First-principles data

clean RuAl(110) surface, C atom (in C10H9Ru; bonded to 2 C and Ru, and to Ru of the surface) of reacted RuCp2 (split into C10H9Ru (on Al and Ru) and H (on Ru)), adsorbed at a surface density of 1.00 × 10¹⁴ per cm² by RPBE ΔSCF on r2SCAN+rVV10 geometries (remark: its lab check passed, but had no case like this; other products may be lower) → C 1s XPS peak position on a Fermi-referenced binding-energy scale calibrated with one measured line 284.46 eV
two-atom system of uncharged W and Tl in free space, most stable electronic state found, E = 0 for the dissociated atoms by scalar-relativistic r2SCAN (remark: not checked against measurements; lacks spin-orbit coupling, which matters here) → E_int at R = 1.2 Å 140.9 eV, E_int at R = 1.3 Å 93.38 eV, E_int at R = 1.4 Å 62.41 eV, E_int at R = 1.5 Å 41.40 eV, E_int at R = 1.6 Å 27.37 eV, E_int at R = 1.8 Å 11.70 eV
substitutional Ga on the Sn site in a freestanding puckered SnS monolayer by HSE06 hybrid DFT (remark: not checked against measurements) → neutral formation energy referenced to solid Ga and α-Sn 0.47 eV
the second transition state in the aqueous cleavage of the P-O bond of PO(OH)2-OSi(OH)3 (a cluster model of phosphosilicate glass) by F⁻, 3 further explicit waters, etchant at 1 mol/L, associative path; at this point: P-O breaks and H transfer by ωB97M-V/SMD//B3LYP-D4 → Wiberg index of the scissile P–O bond to the leaving group 0.25, intrinsic atomic orbital (IAO) charge on the P center 2.26 e, charge of the departing O atom in the intrinsic atomic orbital basis -1.06 e
CH3CCHCCH2(a) → CH2CCHCCH2(a) + H(a) on Al3Sc(111)-Al/Sc by r2SCAN+rVV10//rev-vdW-DF2 (remark: the same calculation in rev-vdW-DF2 missed its lab check) → E_a from the adsorbed reactant 0.91 eV
β-Ga2O3 [C2/m], N on O's site next to a vacancy of Ga, charge +3, spin 1/2, on the Ga site with 4 O at a mean 1.84 Å and the O site with 3 Ga at a mean 1.91 Å, about Cs symmetry, nucleus: O with 1 N at 1.32 Å, 1.32 Å from the atom with the most spin by PBEsol on HSE06 geometries → isotropic part of the ¹⁷O hyperfine tensor -33.6 MHz, b(¹⁷O) in A∥ = a + 2b -25.9 MHz, oxygen-17 quadrupole coupling constant (QCC) -13.5 MHz, net unpaired spin inside the atomic Voronoi polyhedron 0.145 electrons
(2×1)-reconstructed Si(100) with each dimer atom capped by a single H compared with amorphous SiO2 bearing 4.1 OH/nm², initial uptake of HfCl4 after the inhibitor acetic acid (100 Pa; a full layer wherever it stays), precursor partial pressure 10 Pa by transition-state theory on rev-vdW-DF2//r2SCAN+rVV10 (no better than guessing on published processes) (remark: this method missed its lab check on sticking probabilities; first steps on ideal surfaces, not a film's selectivity; one patch of a glass that a learned potential made; the limits are for a further step that takes 1 s or no time; the slab has a lower form; this approach missed its lab check on selectivity; uptake on SiO2 may be too low) → lower-limit uptake-rate ratio of hydrogen-passivated silicon to SiO2 at 150 °C (log10 scale) -14.4, upper limit at 150 °C of log10(uptake rate on H-terminated Si / uptake rate on SiO2) -8.1
gaseous NO2, name: nitrogen dioxide by r2SCAN-D4//ωB97X-D3(BJ) (remark: not checked against measurements) → IP_vert 11.36 eV, adiabatic ionisation energy 9.65 eV, EA (vertical) 1.01 eV, vertical detachment energy (VDE) of the anion 2.50 eV
one Bi atom on free-standing monolayer h-BN with a 21.8° tilt boundary of pentagons and heptagons, with B-B bonds, where it lands from above, in a periodic sheet of 96 atoms by r2SCAN+rVV10 (remark: the cell has a second, opposite boundary) → HOMO energy relative to the vacuum level on the atom's side -4.94 eV, lowest unoccupied level relative to vacuum on the atom side -3.22 eV
3-layer WS2 slab with the stacking sequence AbA-CaC-AbA, stacking listed bottom to top, anions in uppercase, under an out-of-plane electric field D/ε0, positive pointing up, fixed atomic positions by r2SCAN+rVV10 (remark: not checked against measurements) → computed band gap under an applied electric field of -2 V/nm 1.150 eV, computed band gap under an applied electric field of -1 V/nm 1.308 eV, computed band gap under an applied electric field of -0.4 V/nm 1.380 eV, computed band gap under an applied electric field of 0 V/nm 1.383 eV, computed band gap under an applied electric field of 0.4 V/nm 1.380 eV, computed band gap under an applied electric field of 1 V/nm 1.308 eV
RhH(OAc)2⁺ → H⁺ + Rh(OAc)2 in the gas phase by ωB97M-V//ωB97X-D3(BJ) (remark: not checked against measurements) → dissociation energy (T = 0 K) 6.97 eV
the fcc Cu(111) / one sheet of h-BN / fcc Cu(111) junction, listed from the bottom up, strained by up to 0.3%, close-packed rows parallel, the two leads twinned, taking the sheet's zigzag rows by r2SCAN+rVV10 (remark: an idealized interface) → net Bader charge per unit area of the lower Cu 0.1 e/nm², net Bader charge per area of the h-BN -0.2 e/nm², Bader charge per area on the upper Cu (positive = electron loss) 0.1 e/nm²
Si-Si scission by OH⁻(aq) (Si model cluster: SiH(SiH3)F-SiH3), 3 additional explicit water molecules, 1 M etchant, associative pathway, not the lowest path found by ωB97M-V/C-PCM//B3LYP-D4 (remark: this method missed its lab check) → Gibbs free energy of activation ΔG‡ at 25 °C for the greatest climb from the reactants or any previously reached minimum 36.3 kJ mol⁻¹
indium gallium oxide (amorphous, 1 In per 1 Ga), O atom (bonded to 1 In and 2 Ga; 2.54 Å from the defect) at an O vacancy holding one H (charge +1; as H on metal; the missing O was bonded to 1 In and 2 Ga; nearest metals Ga at 1.7 Å, In at 2.2 Å, Ga at 2.8 Å, In at 3.4 Å and Ga at 3.6 Å) by LAK on r2SCAN geometries (remark: such values missed their lab check; a learned potential made the glass; includes a lasting rearrangement of the glass) → oxygen-17 quadrupolar coupling C_Q 5.77 MHz
gas-phase DEA reaction SO2F + e⁻ → SOF + O⁻ by CCSD(T)//ωB97X-D3(BJ) (remark: not checked against measurements) → thermochemical reaction threshold ΔE(0 K) 2.22 eV
amorphous phase of In-Ga-Zn-O with 2:1:2 cation stoichiometry, In atom (with a share of the trapped electrons; neighbours O at 2.13, 2.17, 2.24 and 2.41 Å; nearest metal Zn at 2.53 Å; 2.88 Å from the defect) at interstitial H (charge -1; as a hydroxyl; nearest metals Zn at 2.6 Å, In at 2.7 Å, In at 2.7 Å, Zn at 2.9 Å and In at 2.9 Å) by r2SCAN meta-GGA (remark: not checked against measurements; a learned potential made the glass; it may ionize in a larger cell; metals trap two of the electrons, and in HSE06 such forms are almost never as stable as charge +1; without the cell's charged background, about 0.2 eV higher per unit of positive charge; with the core hole its sign may differ) → initial-state In 1s core-level binding energy shift relative to the In average in the defect-free film -0.07 eV, initial-state In 1s core-level binding energy shift relative to the same atom in the defect-free structure -0.27 eV
InGaZnO4 [P2/m], Al on Ga's site next to a vacancy of Zn, Ga and Zn ordered in rows, charge -1, spin 1/2, about C1 symmetry, nucleus: In with 6 O at 2.10 to 2.26 Å, 4.64 Å from the atom with the most spin by DD-PBE0 on HSE06 geometries (remark: this charge is never the stable one; the isotropic part lacks core polarization) → A_iso(¹¹⁵In) -15.5 MHz, ¹¹⁵In dipolar hyperfine coupling T (A∥ = A_iso + 2T) 0.50 MHz
the reaction MoOBr4* → MoOBr3* + Br* on Mo(321) by optB88-vdW//rev-vdW-DF2 (remark: this method puts whole depositions too far uphill) → reaction energy with each species adsorbed separately -2.44 eV
a 3-atom Ag cluster on Si(111), with one H on each top Si atom, lowest form found, unreacted with the surface by r2SCAN+rVV10 (remark: this method missed its lab check) → E_b/n relative to isolated adatoms (positive = attractive) 0.82 eV, adatom detachment energy (one atom, final state an isolated adatom) 1.16 eV, energy per atom above the bulk-metal reference 1.73 eV, binding energy per atom relative to free atoms (positive = bound) 1.45 eV
the gas-phase reaction SiH3 → SiH2 + H by a collision-limit estimate on CCSD(T)//PBE0-D3(BJ) (remark: not checked against measurements) → log10(k∞,max/s⁻¹) at 200 °C -15.7, log10(k∞,max/s⁻¹) at 300 °C -10.1, log10(k∞,max/s⁻¹) at 400 °C -6.2
Si2 adsorbed on RhSi(011) (MnP type, b < a < c setting) with Si termination by r2SCAN+rVV10//rev-vdW-DF2 (remark: the same calculation in rev-vdW-DF2 missed its lab check) → formation energy w.r.t. SiH4(g) + H2(g) -0.42 eV
gaseous BMe2, name: dimethylboron by binary-encounter-Bethe (BEB) theory on Hartree-Fock orbitals with an ωB97M-V threshold (remark: not checked against measurements) → peak electron-impact total ionization cross section (TICS) 8.20 Å², incident electron energy at maximum ionization cross section 70 eV
gaseous LaBr2(NH2), name: amidodibromolanthanum by ωB97M-V without VV10//ωB97X-D3(BJ) → magnitude of the dipole moment 2.97 D
orthorhombic gallium (Ga) [Cmcm], monocrystalline with (101) top facet, current flow along [10-1], zero surface specularity by r2SCAN + a Boltzmann size-effect model (remark: not checked against measurements; the lattice has imaginary phonons at 295 K in one or more functionals) → 295 K resistivity of a square nanowire, 5 nm × 5 nm cross-section 23.3 μΩ·cm, 295 K resistivity of a square nanowire, 10 nm × 10 nm cross-section 16.5 μΩ·cm, 295 K resistivity of a square nanowire, 20 nm × 20 nm cross-section 12.8 μΩ·cm